Simulation summary

Compound	Case	Method	Remark	Estimated outward kinetic energy of the ejected SiBr after a recoil of 20.13 eV [eV]
Si(100)-(2×1), with one H on each dimer atom, then modified (H replaced by Br: 0.8 per nm²)	recoil ejection of SiBr from the surface, kick along the outward normal to the group SiBr as a whole, which has 3 Si-Si bonds to the surface and whose Si lies 2.08 Å below the highest atom, 1.18 nm² cell at 0 K	r2SCAN molecular dynamics	not checked against measurements; it's so stretched that it may come apart	9.16